TiSeO in P31, trigonal, with the lattice vectors of GeSeO; GLLB-SC; average electron effective mass 3.69 m₀
InAl3BP5 in R3m, rhombohedral; DFT-PBEsol (remark: doubtful: the gap is so narrow that the bands may be inverted); average electron effective mass 0.19 m₀